First-principles data

We ran DFT (LDA) on the (110) surface of Pd8AgGa2 (C2/m) (3.8 Å film) and found that its work function is 5.2 eV.
We ran DFT (LDA) on the (010) face of Na$_4$RbI$_5$ (C2/m, no. 12) (6.9 Å thick layer) and found that its EA is 2.3 eV.
When Cd$_2$Zn$_4$Mg$_3$Se$_9$ (Cm, no. 8) is calculated with DFT (r2SCAN), the harmonic mean of the directional hole effective masses is 0.351 m_e and the enthalpy of mixing ΔH$_{mix}$ from the P3m1 end members MgCd$_2$Se$_3$ and MgZn$_2$Se$_3$ is -0.290 meV per atom.
When Sc substituting for Ti in Hf2TiSiO8 (I-4m2) (1 in 4) is calculated with AM05 (remark: doubtful), the total spin magnetic moment of the cell is 0.002 Bohr magnetons and the largest atomic spin magnetic moment is 0.000 Bohr magnetons.
When a neutral Tl interstitial in RbTlC2O6 (R-3) (30-atom cell) is calculated with N12, the computed energy gap between occupied and unoccupied states is 0.044 eV.
We ran DFT (r2SCAN) on the (10$\bar{1}$0) face of Ni$_4$Sc$_3$Y (R$\bar{3}$m, no. 166) (5.1 Å thick layer) and found that its surface energy per unit area is 1.5 J m⁻².
When Zn substituting for Al (Zn$_{Al}$) (site 1 of 2) in Al$_3$Mn (I4/mmm, no. 139) (substitution level 1/27) is calculated with hybrid DFT (HSE06), the N(E) within ~0.4 eV of E$_F$ is 0.354 states/eV per atom, the spin polarization near E$_F$ is -1.37 %, the total spin magnetic moment of the cell is 25.59 Bohr magnetons and the largest atomic spin magnetic moment is 3.488 Bohr magnetons.
When the (11-20) surface of NbAu2Ag (R3m) (5.8 Å film) is calculated with MACE-MPA-0 (machine-learned potential), the surface energy per unit area is 1.1 J m⁻².
We ran r2SCAN+rVV10 on neutral O at an interstitial site (O$_{i}$) in ZrAgCsF$_6$ (P312, no. 149) (supercell of 27 atoms) and found that its total spin magnetic moment of the cell is 2 Bohr magnetons and its largest atomic spin magnetic moment is 1.094 Bohr magnetons.
When the (110) face of TlBeCl$_3$ (C2/m, no. 12) (13.6 Å thick layer) is calculated with DFT (r2SCAN), the EA is 2.4 eV.
We ran DFT (PBEsol) on Sn substituting for As (Sn$_{As}$) (next to 4 Ga) in GaInAsSb (P$\bar{4}$m2, no. 115) (substitution level 1/8) and found that its energy of substitution is 0.7 eV.
When a sheet of WSeTe (C2/m) (4 layers) is calculated with vdW-DF, the N(E) within ~0.2 eV of E$_F$ is 0.258 states/eV per atom.
When Ga substituting for Co (Ga$_{Co}$) in L12 Co$_3$V (substitution level 1/24) is calculated with r2SCAN+rVV10, the energy of substitution is -0.4 eV.
When Pt$_2$Nb$_3$Ta$_3$ (R32, no. 155) is calculated with vdW-DF3-opt2 (remark: doubtful: it includes the strain energy of another functional's geometry), the E$_f$ is -0.4 eV atom⁻¹.
We ran DFT (r2SCAN) on the (10$\bar{1}$0) face of Ga$_3$PdPt$_2$Mg$_3$ (P$\bar{6}$2m, no. 189) (6.0 Å thick layer) (remark: doubtful) and found that its N(E) within ~0.2 eV of E$_F$ is 0.533 states/eV per atom.
We ran DFT (r2SCAN) on AlIn$_6$P$_4$As$_3$ (Cm, no. 8) and found that its lattice parameter a is 7.258 Å, its unit-cell edge length b is 4.190 Å and its lattice parameter c is 24.13 Å.